Simulation summary

Cu 5-mer on clean Si(100) reconstructed p(2×2) with buckled dimers, unreacted with the surface
functional: DFT-PBEsol
remark: the same calculation in r2SCAN+rVV10 missed its lab check; an atom lies within the surface; rests on an intact structure that is metastable against reacting with the surface
energy of the heaped or upright form less the flat-lying form: 0.18 eV